Br2 adsorbed on hydroxylated m-ZrO2(-111), 4.5 bridging OH nm⁻², non-dissociative adsorption, θ = 0.75 nm⁻² by HSE06-D3//r2SCAN+rVV10 (remark: not checked against measurements; a bond of the surface opens) → adsorption energy E_ads (negative = exothermic) -0.90 eV
SiMe3Cl adsorbed on TiN(111), with a full layer of O in the places of the next N, non-dissociative adsorption, θ = 1.08 nm⁻² by vdW-DF2 (remark: not checked against measurements; an idealized termination) → adsorption energy E_ads (negative = exothermic) -0.39 eV
clean NiSi(010) with adsorbed SiH2, face indexed in Pnma with b the shortest axis, non-dissociative adsorption, θ = 0.89 nm⁻² by vdW-DF2 (remark: not checked against measurements; the slab relaxes otherwise than in r2SCAN+rVV10; the thin slab distorts; the surface is metastable, as it has a lower form; at best metastable, as a reacted form is lower in r2SCAN+rVV10; a bond of the surface opens) → adsorption energy E_ads (negative = exothermic) -2.70 eV
SiMe3Cl adsorbed on Si(110), with one H on each top Si atom, non-dissociative adsorption, θ = 0.80 nm⁻² by r2SCAN+rVV10 (remark: not checked against measurements) → adsorption energy E_ads (negative = exothermic) -0.30 eV
H2S adsorption complex on an isolated two-dimensional WS2 single layer, non-dissociative adsorption, θ = 0.72 nm⁻² by r2SCAN+rVV10 (remark: not checked against measurements) → adsorption energy E_ads (negative = exothermic) -0.16 eV
atomic F adsorbate on a free-standing single layer of WSe2, adsorbate surface density 0.66 × 10¹⁸ m⁻² by HSE06-D3//r2SCAN+rVV10 (remark: not checked against measurements) → adsorption energy E_ads (negative = exothermic) -1.27 eV, adsorption energy referenced to half a gas-phase F2 molecule -0.49 eV
CH4 adsorbed on θ-TaN(0001), with a full layer of NH in the places of the next N, coverage 1.12 per nm², intact by rev-vdW-DF2 (remark: not checked against measurements; an idealized termination) → adsorption energy E_ads (negative = exothermic) -0.13 eV
acetic acid adsorbed on β-Si3N4(0001) with 6.0 OH and 6.0 NH per nm², coverage 0.67 per nm², intact by RPA+rSE@PBEsol//r2SCAN+rVV10 (remark: not checked against measurements; the surface is metastable, as it has a lower form) → adsorption energy E_ads (negative = exothermic) -0.77 eV
HCN adspecies on the Si termination of Mo3Si(110) by rev-vdW-DF2 (remark: this method missed its lab check) → E_ads (negative if bound) -1.54 eV, formation energy w.r.t. CH4(g) + NH3(g) + H2(g) 1.67 eV
HfCl4 on an a-Al2O3 surface with an OH density of 7.2 nm⁻², non-dissociative adsorption, θ = 0.90 nm⁻² by r2SCAN+rVV10 (remark: not checked against measurements; one small patch, and a learned potential made the glass; the surface is metastable, as it has a lower form; a bond of the surface opens) → adsorption energy E_ads (negative = exothermic) -2.61 eV
SiH2(NEt2)2 adsorbed on Ru(0001), with a quarter layer of O in hcp hollows (2×2), non-dissociative adsorption, θ = 0.57 nm⁻² by rev-vdW-DF2 (remark: not checked against measurements; partly dissociated, with a bond stretched by over 18%; at best metastable, as a reacted form is lower in r2SCAN+rVV10; a bond of the surface opens) → adsorption energy E_ads (negative = exothermic) -2.15 eV
pyrrole adsorbed on bare W(110), non-dissociative adsorption, θ = 0.88 nm⁻² by rev-vdW-DF2 (remark: the same calculation in r2SCAN+rVV10 missed its lab check) → adsorption energy E_ads (negative = exothermic) -2.39 eV
SiH3OC(CH3)(CHC(CH3)(O)) adsorbed on the Ir(111) surface by rev-vdW-DF2 (remark: this method missed its lab check; a lower, chelated state may have been missed) → E_ads (negative if bound) -1.55 eV, formation energy w.r.t. CH4(g) + H2O(g) + SiH4(g) + H2(g) 3.60 eV
MeOH adsorbed on hydroxylated monoclinic HfO2(001), with 7.6 bridging OH per nm², coverage 0.95 per nm², intact by ωB97M-V//r2SCAN+rVV10 (remark: not checked against measurements) → adsorption energy E_ads (negative = exothermic) -1.14 eV
NH3 on fluorinated anatase TiO2(101), 5.2 terminal + 5.2 bridging F per nm², non-dissociative adsorption, θ = 0.86 nm⁻² by HSE06-D3//r2SCAN+rVV10 (remark: not checked against measurements) → adsorption energy E_ads (negative = exothermic) -0.66 eV
Rh(CH2CHCH2)3/RhSi(011) (MnP-type, Si-terminated, axes b < a < c) by RPBE//rev-vdW-DF2 (remark: the same calculation in rev-vdW-DF2 missed its lab check) → E_ads (negative if bound) -0.20 eV, formation energy w.r.t. Rh(s) + CH4(g) + H2(g) 11.30 eV
Zr(NEtMe)4 adsorbed on bare Pt(111), non-dissociative adsorption, θ = 0.60 nm⁻² by vdW-DF2 (remark: the same calculation in r2SCAN+rVV10 missed its lab check) → adsorption energy E_ads (negative = exothermic) -2.49 eV
HfI4/monoclinic WO3(001) adsorption system, bare surface, non-dissociative adsorption, θ = 0.92 nm⁻² by HSE06-D3//r2SCAN+rVV10 (remark: not checked against measurements) → adsorption energy E_ads (negative = exothermic) -2.04 eV
SiMe3(NMe2) adsorbed on bare β-Ga2O3(010), coverage 0.73 per nm², intact by ωB97M-V//r2SCAN+rVV10 (remark: not checked against measurements; the surface is metastable, as it has a lower form) → adsorption energy E_ads (negative = exothermic) -2.11 eV
HfCp2Cl2 adsorbed on Co(0001), with a full layer of H in fcc hollows, coverage 1.19 per nm², intact by vdW-DF2 (remark: not checked against measurements) → adsorption energy E_ads (negative = exothermic) -0.64 eV
monomeric trimethylaluminum on bare GaAs(110), non-dissociative adsorption, θ = 0.74 nm⁻² by RPA@PBEsol//r2SCAN+rVV10 (remark: not checked against measurements; counts from the monomer, though the vapour can be largely dimers) → adsorption energy E_ads (negative = exothermic) -0.97 eV
atomic N adsorbed on α-cristobalite SiO2(101) with 2.4 OSiMe3 and 2.4 OH per nm², adsorbate surface density 0.61 × 10¹⁸ m⁻² by rev-vdW-DF2//r2SCAN+rVV10 (remark: not checked against measurements; one of several forms of this termination; at best metastable, as a reacted form is lower in r2SCAN+rVV10) → adsorption energy E_ads (negative = exothermic) -0.15 eV, adsorption energy referenced to half a gas-phase N2 molecule 5.01 eV
Hf(NEtMe)4 adsorbed on hydroxylated hexagonal La2O3(0001), with 10.0 OH per nm², non-dissociative adsorption, θ = 0.83 nm⁻² by ωB97M-V//r2SCAN+rVV10 (remark: not checked against measurements; one of several forms of this termination; the surface is metastable, as it has a lower form; a bond of the surface opens) → adsorption energy E_ads (negative = exothermic) -1.91 eV
SiHF3 adsorbed on Si-terminated t-WSi2(112) by rev-vdW-DF2 (remark: this method missed its lab check) → E_ads (negative if bound) -0.23 eV, formation energy w.r.t. HF(g) + SiH4(g) + H2(g) -4.14 eV